First-principles data

Formula & Symmetry & Case & Functional & Remark & Result \\
\hline
Co3Ir & P-6m2 & - & PBEsol+DMFT & - & largest lasting moment of a d shell in the paramagnet 0.807 μB; largest instantaneous moment of a d shell 1.643 μB; mass enhancement of the quasiparticles 2.056 \\
NbMoVS6 & Cm & 2D sheet, 1 layer thick & PBEsol+DMFT & - & largest lasting moment of a d shell in the paramagnet 0.335 μB; largest instantaneous moment of a d shell 1.781 μB \\
Cr2Ag2SiS6 & C2/m & phosphorus substituting for sulfur (P_{S}) (3-fold site), site fraction 1/18 & PBEsol+DMFT & not the ground state & largest lasting moment of a d shell in the paramagnet 3.145 μB; largest instantaneous moment of a d shell 3.362 μB \\
Ni2Co7Ir(1 0 0) surface & C2/m & slab thickness = 6.2 Å & PBEsol+DMFT & - & largest lasting moment of a d shell in the paramagnet 1.266 μB; largest instantaneous moment of a d shell 1.779 μB; mass enhancement of the quasiparticles 2.972 \\
Fe2P & Pnma & - & PBEsol+DMFT & - & largest lasting moment of a d shell in the paramagnet 0.882 μB; largest instantaneous moment of a d shell 1.905 μB; mass enhancement of the quasiparticles 1.940 \\
Mn3Si4(1 0 1) surface & I4/mmm & slab thickness = 8.5 Å & PBEsol+DMFT & - & largest lasting moment of a d shell in the paramagnet 3.303 μB; largest instantaneous moment of a d shell 3.486 μB \\
CoVGe & F-43m & neutral germanium antisite on the vanadium site (Ge_{V}), supercell size: 24 atoms & PBEsol+DMFT & - & largest lasting moment of a d shell in the paramagnet 0.176 μB; largest instantaneous moment of a d shell 1.866 μB \\
TlMo2O2Cl7 & P-1 & - & PBEsol+DMFT & - & largest lasting moment of a d shell in the paramagnet 0.919 μB; largest instantaneous moment of a d shell 1.736 μB \\